Calculated properties

LaYZn₂As₂O₂ (space group P4mm, no. 99), point defect Zr_La by r2SCAN with HSE06 band edges -> no. of unpaired electrons for defect charge +1 0.00, no. of unpaired electrons for defect charge 0 1
Cu4TiSe4 (space group I-42m), (101) surface, ending in half a plane of Cu over Se, Cu, Se and CuTi by r²SCAN -> mean E_surf 0.54 J m-2, depth of empty surface states below the conduction band minimum 0.11 eV, tensile surface stress averaged over both faces and all in-plane directions -0.7 N/m
CdMoTeO₆ (space group P-42₁m, no. 113), point defect F_O, 4e (0.18, 0.68, 0.43) by HSE06 -> (0/+) thermodynamic transition level above the valence band edge 2.81 eV, (0/+) thermodynamic transition level below the conduction band edge 1.52 eV
Sc₂Ir₅SiB₂ (space group P4/mbm, no. 127), (110) surface plane, terminated by a half-occupied layer of Si over ScIr₂ by r²SCAN -> surface energy 2.18 J m-2
Mg4Te3S (space group Pmn21), N on S's site, in the growth that favours it most by r2SCAN+rVV10 with HSE06 band edges (remark: further charges may be stable) -> formation energy (EF = Eg/2) 0.71 eV
Fe5O8 (space group C2/m), (111) surface, ending in O over Fe2O2, O and Fe, from the bulk band edges by r²SCAN -> valence band maximum below the vacuum level 6.20 eV
LaAsS3 (space group Pna21), (100) surface, ending in S (out of AsS) over As (out of AsS), La, S, S, S, S, La, AsS, AsS and La by r²SCAN -> outward displacement of the outermost S atoms relative to the slab centre 0.05 Å
4H-SiC (space group P6₃mc, no. 186), Sc_Si-Sc_Si pair by HSE06 -> binding energy (energy cost of separating the pair) for Fermi energy at the valence band edge -0.02 eV, binding energy (energy cost of separating the pair) for Fermi energy at mid-gap -0.48 eV, binding energy (energy cost of separating the pair) for Fermi energy at the conduction band edge -0.48 eV, binding energy (energy cost of separating the pair) for neutral defects -0.02 eV